When Y (hcp, P63/mmc) is measured, the density is 4.5 g/cm³ (293 K). We ran r2SCAN meta-GGA on fcc Y in Fm-3m and found that its unit cell dimension a is 5.097 Å, its calculated density is 4.458 g/cm3, its mean NN distance is 3.604 Å and its mean nearest-neighbour (NN) distance of yttrium for a coordination number of 12 is 3.604 Å. When tetragonal Pb8SeS3Te4 in I4/mmm is calculated with DFT (PBEsol) (remark: doubtful: the cell and its end members may not have kept one structure), the formation energy referenced to the P4/mmm phases of Pb2SeTe and Pb2STe is -0.627 meV atom⁻¹. When a neutral Ti vacancy in TiVRuC in P-3m1 (32-atom cell, from the pure elements) is calculated with r2SCAN meta-GGA, the energy of formation is 5.05 eV. We ran DFT (PBE) on orthorhombic barium nickel fluoride in Cmc2_1 and found that its formation energy is -2.96 eV per atom. When a N dopant on a S site in hexagonal Al2SeS in P-6m2 (1 of 8 replaced) is calculated with PBE+D3(BJ), the unit cell dimension a is 3.619 Å, the c-axis length is 15.56 Å, the average nearest-neighbor distance at the 3-coordinate dopant site is 1.879 Å and the lattice volume change on a per-atom basis is -3.707 %. When a Cu dopant on a Mg site (site 1 of 4) in orthorhombic Mg4GeSiO8 in Ima2 (1 of 8 replaced) is calculated with DFT (PBE) (remark: doubtful), the total magnetic moment per cell is 1 μ_B. When neutral antisite Se on the W sublattice (site 1 of 3) in hexagonal W2SSe3 in P-6m2 (36 atoms per supercell) is calculated with r2SCAN+D3(BJ), the average outward displacement of the defect's nearest neighbors is 0.135 Å and the maximum host-atom displacement is 0.181 Å. We ran DFT-LDA on a 2D form of monoclinic In2Sb2Se3Te3 in Cm (1L nanosheet) (remark: doubtful) and found that its density of states N(E) averaged over approximately EF ± 0.2 eV is 0.066 states/eV per atom. We ran DFT (PBE) on a 2D form of Sb2SeTe2 (at an in-plane biaxial strain of +1.2%) and found that its calculated largest Eg near the Fermi energy is 0.547 eV and its calculated energy gap between occupied and unoccupied states is 0.547 eV. We ran PBE+rVV10L on the (11-20) surface of ZrRuN2 in R-3m (10.0 Å film) and found that its WF is 4.13 eV. When a N dopant on an O site (site 3 of 4) in triclinic LaB2O4Cl in P-1 (1 of 16 replaced) is calculated with DFT (PBEsol), the unit cell dimension a is 4.224 Å, the length of lattice vector b is 6.615 Å, the c-axis length is 8.083 Å, the average distance from the dopant site to its nearest neighbor is 1.389 Å and the lattice volume change on a per-atom basis is 0.428 %. We ran RPBE on cubic TiFe3N (titanium iron nitride) in Pm-3m and found that its density of states N(E) averaged over approximately EF ± 0.4 eV is 0.811 states/eV per atom, its spin polarization ratio near the Fermi energy is 17.81 % and its maximum local spin moment is 0.590 μ_B. When monoclinic RuNiGe2 (ruthenium nickel germanide) in P2_1 is calculated with DFT (PBE), the mean atomic volume is 13.8 A^3/atom. We ran AM05 on the (100) face of monoclinic intermetallic AuIn4 in C2/m (6.0 Å thin film) and found that its WF is 3.79 eV. We ran HSE06@PBE on the (11-20) surface of TlNaF2 in R-3m (5.2 Å film) and found that its calculated energy gap is 3.65 eV. When InGa2Al2As2P3 in Cm is calculated with r2SCAN meta-GGA (remark: doubtful: it includes the strain energy of another functional's geometry), the formation energy is -0.54 eV per atom. When a neutral vacant Se site (next to 3 Ga) in trigonal GaInSeTe in P3m1 (32 atoms per supercell) is calculated with PBE+D3(BJ), the average outward displacement of the defect's nearest neighbors is 0.509 Å and the maximum host-atom displacement is 0.933 Å. We ran PET-OMAD-S (machine-learned potential) on Sn2GeSi in R3m and found that its formation energy is 0.07 eV per atom. When a Te dopant on an I site in a sheet of NbS2I2 (dopant: Te, 25%) is calculated with DFT-LDA (remark: doubtful), the WF is 5.45 eV. We ran DFT (PBEsol) on tetragonal Hf2ZrWO8 (hafnium zirconium tungsten oxide) in P-4m2 and found that its density of states N(E) averaged over approximately EF ± 0.4 eV is 0.312 states/eV per atom and its formation energy referenced to the P-4m2 phases of Hf3WO8 and Zr3WO8 is 1.266 meV atom⁻¹. We ran DFT-LDA on the (010) face of orthorhombic VCoSi (vanadium cobalt silicide) in Pnma (7.1 Å thin film) (remark: doubtful: it includes the strain energy of another functional's geometry) and found that its surface formation energy is 3.51 J/m². When a Ge dopant on a Ga site (site 5 of 8) in monoclinic Ga8PAs7 in Pm (dopant: Ge, 6.25%) is calculated with DFT (PBEsol), the unit cell dimension a is 6.918 Å, the length of lattice vector b is 3.991 Å, the c-axis length is 13.05 Å, the average nearest-neighbor distance at the 4-coordinate dopant site is 2.497 Å and the lattice volume change on a per-atom basis is 0.817 %. We ran PBE+D3(BJ) on monoclinic selenium disulfide in C2 and found that its mean atomic volume is 23.7 A^3/atom. We ran DFT (PBEsol) on a 2D form of MoSeTe (remark: doubtful) and found that its IP is 5.54 eV. We ran DFT (PBEsol) on the (0001) face of rhombohedral intermetallic W4Re in R-3m (9.1 Å thin film) and found that its WF is 4.11 eV. We ran EAM (force field) on the (110) face of tetragonal intermetallic Fe2CoPd in P4/mmm (3.9 Å thin film) and found that its surface formation energy is 1.76 J/m². When the (0001) face of hexagonal intermetallic Mn3Ir in P6_3/mmc (4.0 Å thin film) is calculated with DFT-LDA (remark: doubtful), the density of states N(E) averaged over approximately EF ± 0.2 eV is 1.132 states/eV per atom. We ran DFT-LDA on Be3FeCoZn3 in P-4m2 and found that its density of states N(E) averaged over approximately EF ± 0.4 eV is 0.563 states/eV per atom, its spin polarization ratio near the Fermi energy is -14.17 % and its maximum local spin moment is 1.478 μ_B. We ran DFT (PBEsol) on orthorhombic CrZrO3 (chromium zirconium oxide) in Pnma (remark: not the ground state) and found that its maximum local spin moment is 2.923 μ_B. When the (0001) surface of Cs in P63/mmc (8.8 Å film) is calculated with r2SCAN+D3(BJ), the density of states N(E) averaged over approximately EF ± 0.2 eV is 1.126 states/eV per atom. We ran DFT (PBEsol) on hexagonal intermetallic TaNbCo6 in P-6m2 and found that its density of states N(E) averaged over approximately EF ± 0.4 eV is 1.076 states/eV per atom. When HgTe (F-43m) is measured, the electron affinity is 5.5 eV. When the (10-10) face of cinnabar mercury telluride in P3_121 (14.9 Å thin film) is calculated with DFT (PBE), the conduction band minimum below the vacuum level is 4.30 eV.